Simulation summary

Within HSE06 ΔSCF on r²SCAN geometries, the complex formed by a N dopant on an O site and a Nb dopant on a Hf site (N_O–Nb_Hf) in monoclinic hafnium oxide (charge 0, on the O site with 4 Hf at 2.14 to 2.25 Å, atom: N with 1 Nb at 1.94 Å and 3 Hf at 2.19 to 2.27 Å, part of the defect) (remark: such values missed their lab check) is found to have a ΔEB(N 1s) relative to N_O (q = -1) of 0.79 eV.